Y3IrGa3Ge2 in P-62m, No. 189, 193Ir nuclear gamma resonance (NGR) spectrum / r2SCAN / quadrupole splitting (Ir) 0.82 mm/s / field gradient Vzz (Ir) 5.30 ×10²¹ V/m² / field gradient's asymmetry (Ir) 0.00
LaAuAl4Ge2 in R-3m, No. 166 / r2SCAN / field gradient Vzz (Au) 5.86 ×10²¹ V/m² / field gradient's asymmetry (Au) 0.00
Ge, aluminum on a lattice site neighboring aluminum on a lattice site (Al_Ge–Al_Ge) / HSE06 / transition level above valence band (0/-1) 0.03 eV / transition level below conduction band (0/-1) 0.72 eV
Pb2ZrTiO6 in P4mm, O vacancy, site 4d at 0.26 0.26 0.35 / DD-RSH-CAM (remark: further charges may be stable) / transition level below conduction band (+1/0) 0.17 eV
PbSe(110)/Cu3NbS4(110) heterostructure / r2SCAN+rVV10 with HSE06 band edges (remark: this method missed its lab check) / conduction offset (film less substrate) -1.51 eV
Zn on AlGaAs2(001) / r2SCAN / interface energy 0.48 J/m²
Ba6Au2Al in Immm, No. 71 / r2SCAN / electrons outside the atoms per formula unit 0.26
Fe3Rh4Al in Pmmm, No. 47 / r2SCAN + spin-orbit coupling / orbital moments (spins along c, Al) 0.000 μB / orbital moments (spins along a, Al) -0.002 μB
Rh4Cu3Ge in I4/mmm, No. 139 / r2SCAN + spin-orbit coupling / magnetic anisotropy constant -0.058 MJ/m³ / magnetic anisotropy energy -0.0094 meV per magnetic atom
wurtzite-derived Mg2PN3, vanadium substituting for magnesium, in the growth limit that most favours this defect / r2SCAN with HSE06 band edges / formation energy with Fermi level at valence band top (charge +1) -0.90 eV
Zr6CoNi in I4/mmm, No. 139 / r2SCAN / electrons outside the atoms per formula unit 0.22
CsCa(N3)3·H2O in P-1, No. 2, hydrogen-site vacancy (V_H), 2i site at (0.03, 0.54, 0.31) / r2SCAN with HSE06 band edges (remark: further charges may be stable) / zero phonon line (electron capture at charge 0) 3.03 eV / relaxation energy (electron capture at charge 0) 1.25 eV / mean phonon energy (electron capture at charge 0) 72 meV / classical barrier to nonradiative capture (electron capture at charge 0) 0.63 eV / emission peak if radiative (electron capture at charge 0) 1.78 eV / emission width at 300 K (electron capture at charge 0) 0.75 eV
TiTaPd6 in P4/mmm, No. 123 / r2SCAN + spin-orbit coupling / magnetic anisotropy constant 1.12 MJ/m³ / magnetic anisotropy energy 0.84 meV per magnetic atom
Ta2V3Fe in R-3m, No. 166 / r2SCAN / mean spins by Hirshfeld partitioning (Fe) 1.48 μB
Co3Sn2 in R-3m, No. 166, 119Sn nuclear gamma resonance (NGR) spectrum / r2SCAN / mean isomer shift against CaSnO3 or SnO2 1.75 mm/s
Ti2O(PO4)2 in P-1, O vacancy, site 2i at 0.13 0.78 0.98 / HSE06 / transition level above valence band (+2/+1) 2.86 eV / transition level below conduction band (+2/+1) 1.94 eV / transition level above valence band (+1/0) 3.12 eV / transition level below conduction band (+1/0) 1.67 eV
NbMoIrPt in Pmmm / r2SCAN / field gradient Vzz (Pt) -3.39 ×10²¹ V/m² / field gradient's asymmetry (Pt) 0.41
MgIr2Ge in P4/mmm / r2SCAN / field gradient Vzz (Ir) 14.1 ×10²¹ V/m² / field gradient's asymmetry (Ir) 0.71
CoNi2Pd6 in Fmmm / r2SCAN / field gradient Vzz (Co) 4.49 ×10²¹ V/m² / field gradient's asymmetry (Co) 0.12 / quadrupole coupling size (Co) 45.6 MHz / highest NQR line (Co) 9.76 MHz / field gradient Vzz (Ni) 6.68 ×10²¹ V/m² / field gradient's asymmetry (Ni) 0.04
Ni4IrPd in P4/mmm, No. 123 / r2SCAN + spin-orbit coupling / orbital moments (spins along c, Ir) 0.066 μB / orbital moments (spins along c, Pd) 0.028 μB / orbital moments (spins along a, Ir) 0.046 μB / orbital moments (spins along a, Pd) 0.025 μB
Ti5Mn7 in P-3m1, No. 164 / r2SCAN / energy above hull 33 meV/atom
FePt12Sn3 in P4/mmm, No. 123 / r2SCAN / field gradient's asymmetry (Fe) 0.13
TbHg3 in P6_3/mmc, No. 194 / r2SCAN / field gradient Vzz (Hg) -13.8 ×10²¹ V/m² / field gradient's asymmetry (Hg) 0.92 / quadrupole coupling size (Hg) 129 MHz / highest NQR line (Hg) 73.2 MHz
CoNi6Cu2 in P-6m2, No. 187 / r2SCAN + spin-orbit coupling / magnetic anisotropy constant 0.71 MJ/m³ / magnetic anisotropy energy 0.062 meV per magnetic atom / magnetic anisotropy field 2.7 T / magnetic hardness parameter 1.41 / bound on the energy product 89 kJ/m³